Computed values

reaction Ru(EtCp)(dmpd)* → Ru(CH3C(CH)CHC(CH2)CH3)(EtCp)* + H* on Ru(10-15) precovered with 1.2 (EtCp) per nm², 1.69 nm² cell, dmpd: 2,4-dimethylpentadienyl / optB88-vdW//rev-vdW-DF2 (remark: the same calculation in rev-vdW-DF2 missed its lab check on clean surfaces' barriers) / forward activation barrier from the adsorbed reactant: 0.38 eV / transition-state energy relative to the gas-phase reactant: -3.49 eV / transition-state energy relative to that on the clean surface, both referenced to the gas phase: 0.31 eV